{"compound": "transition structure for formation of Rh(CH₃)(CO)₂ and In(CH₂CHCH₂)(CH₃)₂ via gas-phase ligand exchange of Rh(CH₂CHCH₂)(CO)₂ with In(CH₃)₃", "system": "singlet-state reaction", "method": "ωB97X-D3(BJ)", "distance between the In and C atoms of the bond being made [Å]": 2.44, "Mayer bond order between the bond-forming In and C atoms": 0.45}
{"compound": "vapor-phase ligand metathesis of In(CH₃)₃ with BBr₃ giving In(CH₃)₂Br and BBr₂CH₃", "method": "ωB97X-D3(BJ)", "internuclear separation of the reacting In–C bond in the first reactant [Å]": 2.15, "In-C Mayer BO (reacting bond, reactant 1)": 1.03, "atomic charge of In in the first reactant from Hirshfeld population analysis [e]": 0.60, "separation between the B and Br atoms of the second reactant's reacting bond [Å]": 1.89, "Mayer bond order of the reacting B-Br bond in the second reactant": 1.38, "Hirshfeld partial charge on the B atom of the second reactant [e]": 0.09}